At the vdW-DF-C09 level, CaAg2Si2 [I4/mmm] (+2.4% biaxial strain in the (100) plane) shows a D(E) averaged from about 0.2 eV below to about 0.2 eV above E_F of 0.295 states/eV per atom, a strain energy of 10.96 meV atom⁻¹ and an average in-plane stress (σ_xx + σ_yy)/2 (tensile > 0) of 3.628 GPa. According to r²SCAN, HfNi2Ru4Zn [Amm2] (-2.25% biaxial strain in the (001) plane) has a D(E) averaged from about 0.2 eV below to about 0.2 eV above E_F of 0.864 states/eV per atom, a strain energy of 14.45 meV atom⁻¹ and an average in-plane stress (σ_xx + σ_yy)/2 (tensile > 0) of -7.728 GPa. According to GGA-PBEsol, Ru5Ir [Cmmm, orthorhombic] has a D(E) averaged from about 0.2 eV below to about 0.2 eV above E_F of 0.995 states/eV per atom. At the GGA-PBEsol level, Ni5Ru4 [I4/m, tetragonal] (fixed Fe4Ni5 cell) shows a D(E) averaged from about 0.2 eV below to about 0.2 eV above E_F of 1.561 states/eV per atom. At the WC level, Ti5Co4Al [P4/mmm] (-3% biaxial strain in the (110) plane, other dimensions held) (remark: doubtful) shows a D(E) averaged from about 0.2 eV below to about 0.2 eV above E_F of 1.052 states/eV per atom and a spin polarisation in the vicinity of the Fermi level of 6.63 %. According to GGA-PBEsol, Pt3Nb [Pm-3m, cubic] (+1.5% [001] uniaxial strain, lateral dimensions fixed) has a D(E) averaged from about 0.2 eV below to about 0.2 eV above E_F of 1.366 states/eV per atom, a ⟨v_F⟩ of 2.498 10⁵ m/s, a strain energy of 3.908 meV atom⁻¹ and a uniaxial stress (tension positive) of 5.542 GPa. At the DFT-LDA level, NiPt6Ru [P4/mmm, tetragonal] shows a D(E) averaged from about 0.2 eV below to about 0.2 eV above E_F of 1.519 states/eV per atom, a spin polarisation in the vicinity of the Fermi level of -6.35 % and a largest on-site spin moment of 0.292 μB. At the r2SCAN+SOC level, CuCd6 [R-3, rhombohedral] (fixed Ag6Cu cell) shows a D(E) averaged from about 0.2 eV below to about 0.2 eV above E_F of 0.296 states/eV per atom. At the GGA-PBEsol level, Co3CrS4 [P-43m, cubic] (ε_biax = +2% in the (001) plane) (remark: doubtful: the average over energy may be far from the value at the Fermi level itself, and can even change the other way) shows a D(E) averaged from about 0.2 eV below to about 0.2 eV above E_F of 0.882 states/eV per atom. At the r²SCAN level, TaHfBa2O6 [P4/mmm, tetragonal] (ε_biax = +2% in the (110) plane) shows a D(E) averaged from about 0.2 eV below to about 0.2 eV above E_F of 0.250 states/eV per atom and an average in-plane stress (σ_xx + σ_yy)/2 (tensile > 0) of 6.940 GPa. According to GGA-PBEsol, Pb6PtSr [P4/mmm, tetragonal] has a D(E) averaged from about 0.2 eV below to about 0.2 eV above E_F of 0.507 states/eV per atom. According to SG4, Ti2GeAs3 [P-4m2, tetragonal] (fixed Hf2GeAs3 cell) has a D(E) averaged from about 0.2 eV below to about 0.2 eV above E_F of 0.427 states/eV per atom.